DFT results

At the ωB97M-V/SMD//B3LYP-D4 level, the intermediate in the aqueous oxidation of the Si-Si bond of Si(OH)3-SiH2BH3⁻ (a cluster model of boron-doped silicon) by HO2⁻ (3 further explicit waters, etchant at 1 mol/L, multistep oxidation; at this point: adduct) (remark: continuum solvation is poor at so high a charge) shows a Wiberg bond order between the central Si and the leaving Si of 0.85, an IAO-derived charge of the silicon center of 1.49 e and a charge of the departing Si atom in the intrinsic atomic orbital basis of 0.20 e.
According to ωB97M-V/SMD//B3LYP-D4, the first transition state in the aqueous cleavage of the Si-Si bond of SiH3-SiH3 (a cluster model of silicon) by F⁻ (4 further explicit waters, etchant at 1 mol/L, associative path; at this point: Si-F forms) has a Wiberg bond order between the central Si and the leaving Si of 1, an IAO-derived charge of the silicon center of 0.47 e, a charge of the departing Si atom in the intrinsic atomic orbital basis of 0.36 e and a WBI(Si–F, forming) of 0.14.
At the ωB97M-V/SMD//B3LYP-D4 level, the first intermediate in the aqueous cleavage of the Si-Si bond of Si(OH)3-Si(GeH3)3 (a cluster model of SiGe) by F⁻ (3 further explicit waters, etchant at 1 mol/L, associative path; at this point: adduct) shows a Wiberg bond order between the central Si and the leaving Si of 0.82, an IAO-derived charge of the silicon center of 1.61 e, a charge of the departing Si atom in the intrinsic atomic orbital basis of -0.15 e and a Si-F Wiberg bond order (new bond) of 0.40.
According to ωB97M-V/SMD//B3LYP-D4, the transition state in the aqueous cleavage of the Si-Si bond of SiH2(SiH3)-SiH3 (a cluster model of silicon) by water (1 further explicit water, in pure water, direct path with no adduct; at this point: Si-O forms, Si-Si breaks and H transfer) has a Wiberg bond order between the central Si and the leaving Si of 0.30, an IAO-derived charge of the silicon center of 0.70 e, a charge of the departing Si atom in the intrinsic atomic orbital basis of -0.16 e and a WBI(Si–O, forming) of 0.54.
According to ωB97M-V/SMD//B3LYP-D4, the second transition state in the aqueous cleavage of the Si-Si bond of Si(SiH3)2F-SiH3 (a cluster model of silicon) by water (helped by H3PO4) (3 further explicit waters, etchant at 1 mol/L, associative path; at this point: Si-Si breaks) has a Wiberg bond order between the central Si and the leaving Si of 0.09, an IAO-derived charge of the silicon center of 1.07 e and a charge of the departing Si atom in the intrinsic atomic orbital basis of -0.28 e.
According to ωB97M-V/SMD//B3LYP-D4, the first transition state in the aqueous cleavage of the Si-Si bond of Si(OH)3-Si(SiH3)2GeH3 (a cluster model of SiGe) by OH⁻ (3 further explicit waters, etchant at 1 mol/L, associative path; at this point: Si-O forms and H transfer) has a Wiberg bond order between the central Si and the leaving Si of 0.85, an IAO-derived charge of the silicon center of 1.56 e, a charge of the departing Si atom in the intrinsic atomic orbital basis of -0.22 e and a WBI(Si–O, forming) of 0.22.
At the ωB97M-V/SMD//B3LYP-D4 level, the first transition state in the aqueous cleavage of the Si-Si bond of Si(OH)F-Si on an edge of a ten-atom cage cut from silicon and capped with H, as on a (100) face (a cluster model of silicon) by NH2O⁻ (3 further explicit waters, etchant at 1 mol/L, associative path; at this point: Si-O forms and H transfer) shows a Wiberg bond order between the central Si and the leaving Si of 0.87, an IAO-derived charge of the silicon center of 1.16 e, a charge of the departing Si atom in the intrinsic atomic orbital basis of -0.03 e and a WBI(Si–O, forming) of 0.38.
According to ωB97M-V/SMD//B3LYP-D4, the second transition state in the aqueous cleavage of the Si-Si bond of Si(OH)3-Si(OH)3 (a cluster model of silicon) by F⁻ (3 further explicit waters, etchant at 1 mol/L, associative path; at this point: Si-Si breaks) has a Wiberg bond order between the central Si and the leaving Si of 0.31, an IAO-derived charge of the silicon center of 1.83 e and a charge of the departing Si atom in the intrinsic atomic orbital basis of 0.98 e.
At the ωB97M-V/SMD//B3LYP-D4 level, the first transition state in the aqueous cleavage of the Si-Si bond of SiF2-Si on an edge of a ten-atom cage cut from silicon and capped with H, as on a (100) face (a cluster model of silicon) by F⁻ with NH4⁺ (3 further explicit waters, etchant at 1 mol/L, its parts already together, associative path; at this point: Si-F forms) shows a Wiberg bond order between the central Si and the leaving Si of 0.93, an IAO-derived charge of the silicon center of 1.19 e, a charge of the departing Si atom in the intrinsic atomic orbital basis of -0.01 e and a WBI(Si–F, forming) of 0.16.
At the ωB97M-V/SMD//B3LYP-D4 level, TS1 for OH⁻-induced cleavage of the Si-Si bond of the Si cluster model SiH2(SiH3)-SiH3 in water (4 further explicit waters, etchant at 1 mol/L, associative path; at this point: Si-O forms) shows a Wiberg bond order between the central Si and the leaving Si of 0.98, an IAO-derived charge of the silicon center of 0.32 e, a charge of the departing Si atom in the intrinsic atomic orbital basis of 0.37 e and a WBI(Si–O, forming) of 0.22.
At the ωB97M-V/SMD//B3LYP-D4 level, the second intermediate in the aqueous cleavage of the Si-Si bond of SiH(NH2)2-SiH3 (a cluster model of silicon-rich nitride) by water (3 further explicit waters, in pure water, associative path; at this point: adduct) shows a Wiberg bond order between the central Si and the leaving Si of 0.92, an IAO-derived charge of the silicon center of 1.14 e, a charge of the departing Si atom in the intrinsic atomic orbital basis of 0.30 e and a Si-O Wiberg bond order (new bond) of 0.79.
At the ωB97M-V/SMD//B3LYP-D4 level, the intermediate in the aqueous cleavage of the Si-Si bond of Si(SiH3)(OH)2-SiH3 (a cluster model of silicon) by HF (1 further explicit water, etchant at 1 mol/L, associative path; at this point: adduct) shows a Wiberg bond order between the central Si and the leaving Si of 0.92, an IAO-derived charge of the silicon center of 1.14 e, a charge of the departing Si atom in the intrinsic atomic orbital basis of 0.33 e and a Si-F Wiberg bond order (new bond) of 0.42.
According to ωB97M-V/SMD//B3LYP-D4, TS1 for OH⁻-induced cleavage of the Si-Si bond of the Si cluster model Si(SiH3)(OH)2-SiH3 in water (no further explicit waters, etchant at 1 mol/L, associative path; at this point: Si-O forms) has a Wiberg bond order between the central Si and the leaving Si of 0.90, an IAO-derived charge of the silicon center of 1.12 e, a charge of the departing Si atom in the intrinsic atomic orbital basis of 0.29 e and a WBI(Si–O, forming) of 0.19.